Computed values

cubic perovskite SrFeO3 (space group Pm-3m) (+4.5% uniaxial strain along [001], other dimensions held) was studied in MACE-MPA-0 (machine-learned potential), where its frequency of the lowest Γ-point optical mode (negative values denote imaginary frequencies) equals 92.50 cm-1.
Within r2SCAN+D3(BJ), AsSSi (space group P-1, #2) (+2.4% uniaxial strain along [100], other dimensions held) is found to have a frequency of the lowest Γ-point optical mode (negative values denote imaginary frequencies) of 113.1 cm-1.
Within PET-OMat-S (machine-learned potential), IrPt (space group P4/nmm, #129) (on the lattice of FePt) is found to have a frequency of the lowest Γ-point optical mode (negative values denote imaginary frequencies) of 114.7 cm-1.
ordered In0.5Al0.5As0.75Sb0.25 (space group R3m, #160) was studied in rev-vdW-DF2, where its frequency of the lowest Γ-point optical mode (negative values denote imaginary frequencies) equals 29.33 cm-1.
Within PBEsol, Al3Sc2Zn (space group R-3m, #166) (+1.5% biaxial strain in the (0001) plane, other dimensions held) is found to have a frequency of the lowest Γ-point optical mode (negative values denote imaginary frequencies) of 109.9 cm-1.
Within PBEsol, La2SeSn (space group R-3m, #166) is found to have a frequency of the lowest Γ-point optical mode (negative values denote imaginary frequencies) of 95.83 cm-1.
Ir2Ni (space group P-3m1, #164) (-1% uniaxial strain along [11-20]) was studied in HSE06, where its frequency of the lowest Γ-point optical mode (negative values denote imaginary frequencies) equals 94.46 cm-1.
Within r2SCAN+rVV10, Sn2Te6Ti (space group C2/m, #12) is found to have a frequency of the lowest Γ-point optical mode (negative values denote imaginary frequencies) of 28.42 cm-1.
Within HSE06, SrPtAs2 (space group P2/m) is found to have a frequency of the lowest Γ-point optical mode (negative values denote imaginary frequencies) of 81.76 cm-1.
Within HSE06, AgAl3Cu2 (space group P-3m1, #164) is found to have a frequency of the lowest Γ-point optical mode (negative values denote imaginary frequencies) of 61.82 cm-1.
Within PBEsol, Cd4Co (space group I4/m, #87) (+0.75% biaxial strain in the (001) plane) is found to have a frequency of the lowest Γ-point optical mode (negative values denote imaginary frequencies) of 52.50 cm-1.
Within HSE06, CrMo3 (space group Immm, #71) is found to have a frequency of the lowest Γ-point optical mode (negative values denote imaginary frequencies) of 155.7 cm-1.
Within HSE06, Ir3Nb (space group Pm-3m, #221) (+2.25% biaxial strain in the (001) plane, other dimensions held) (remark: doubtful: differences from other cells or methods may come from unequal k-meshes, smearings or other settings) is found to have a frequency of the lowest Γ-point optical mode (negative values denote imaginary frequencies) of 121.1 cm-1.
skippenite (Bi2Se2Te) (space group R-3m) (at 6 GPa) was studied in r2SCAN+D3(BJ), where its frequency of the lowest Γ-point optical mode (negative values denote imaginary frequencies) equals 52.45 cm-1, its lattice thermal conductivity (κxx + κyy + κzz)/3 at 300 K equals 3.936 W m⁻¹ K⁻¹, its 300 K lattice thermal conductivity (LTC) transverse to the c axis equals 4.005 W m⁻¹ K⁻¹, its lattice thermal conductivity κL along c at 300 K equals 3.797 W m⁻¹ K⁻¹ and its average κL at 300 K (isotopically pure) equals 3.972 W m⁻¹ K⁻¹. Measurements on Bi2Se2Te (R-3m) find a thermal conductivity of 1.45 W/(m K) (n-type, conductivity 8.3e4 S/m), a thermal conductivity of 1.45 W/(m K) (total, n-type) and a thermal conductivity of 1.45 W/(m K) (n-type).
Within rVV10, Sb4Se3 (space group R-3m, #166) (-1% uniaxial strain along [1-100]) is found to have a frequency of the lowest Γ-point optical mode (negative values denote imaginary frequencies) of 28.46 cm-1.
Within PBEsol, K2NbO6Ti (space group Fm-3m, #225) (remark: doubtful: two programs disagree under PBEsol) is found to have a frequency of the lowest Γ-point optical mode (negative values denote imaginary frequencies) of -82.83 cm-1.
CIrV2 (space group R3m, #160) (+0.5% uniaxial strain along [11-20]) was studied in r2SCAN, where its frequency of the lowest Γ-point optical mode (negative values denote imaginary frequencies) equals 117.7 cm-1.
CaCsP (space group P4/nmm, #129) was studied in PBEsol, where its frequency of the lowest Γ-point optical mode (negative values denote imaginary frequencies) equals 49.19 cm-1, its mean electronic dielectric constant ε∞ equals 6.038, its long-wavelength index of refraction (isotropic average) equals 2.457 and its extraordinary minus ordinary refractive index equals -0.011.
Within PET-OMat-S (machine-learned potential), Sb2Te2Se (space group P21/m) is found to have a frequency of the lowest Γ-point optical mode (negative values denote imaginary frequencies) of 27.11 cm-1.
Within SevenNet-l3i5 (machine-learned potential), AgInNi2 (space group P4/mmm, #123) is found to have a frequency of the lowest Γ-point optical mode (negative values denote imaginary frequencies) of 106.7 cm-1.
Ge3Si2C (space group P3m1) (+0.5% biaxial strain in the (10-10) plane) was studied in SevenNet-0 (machine-learned potential), where its frequency of the lowest Γ-point optical mode (negative values denote imaginary frequencies) equals 70.96 cm-1.
Within rVV10, Br2ISc (space group C2/m, #12) (at 2 GPa) is found to have a frequency of the lowest Γ-point optical mode (negative values denote imaginary frequencies) of 50.36 cm-1.
Within HSE06, GeRb2S4Zn (space group I-42m, #121) is found to have a frequency of the lowest Γ-point optical mode (negative values denote imaginary frequencies) of 43.66 cm-1.
BeCd2Te4Zn (space group R3m, #160) (+2% biaxial strain in the (0001) plane) was studied in PET-OMAD-S (machine-learned potential), where its frequency of the lowest Γ-point optical mode (negative values denote imaginary frequencies) equals 27.08 cm-1.
Within HSE06, lead telluride (space group P63/mmc, #194) is found to have a frequency of the lowest Γ-point optical mode (negative values denote imaginary frequencies) of -28.96 cm-1.
Br5CsMgRb2 (space group Immm, #71) (-0.75% biaxial strain in the (100) plane) was studied in r2SCAN+D3(BJ), where its frequency of the lowest Γ-point optical mode (negative values denote imaginary frequencies) equals 39.81 cm-1, its mean electronic dielectric constant ε∞ equals 2.709 and its long-wavelength index of refraction (isotropic average) equals 1.646.
LaLuMg3Sc (space group I4/mmm, #139) was studied in PBEsol, where its frequency of the lowest Γ-point optical mode (negative values denote imaginary frequencies) equals 53.40 cm-1.
ordered Mg0.25Zn0.75Se0.25Te0.75 (space group Pmm2, #25) was studied in r2SCAN, where its frequency of the lowest Γ-point optical mode (negative values denote imaginary frequencies) equals 49.08 cm-1, its mean electronic dielectric constant ε∞ equals 6.745 and its long-wavelength index of refraction (isotropic average) equals 2.597.
Within MACE-MPA-0 (machine-learned potential), NiPtW (space group I4mm, #107) is found to have a frequency of the lowest Γ-point optical mode (negative values denote imaginary frequencies) of 93.74 cm-1.
Within r2SCAN, Ca6FNPbSn (space group F-43m, #216) is found to have a frequency of the lowest Γ-point optical mode (negative values denote imaginary frequencies) of 51.89 cm-1.
Ba2Br2MgS2 (space group I4/mmm, #139) was studied in BLYP+D3(BJ), where its frequency of the lowest Γ-point optical mode (negative values denote imaginary frequencies) equals 60.10 cm-1.
Within LDA, CaGa3Zn (space group I-4m2, #119) is found to have a frequency of the lowest Γ-point optical mode (negative values denote imaginary frequencies) of 56.61 cm-1.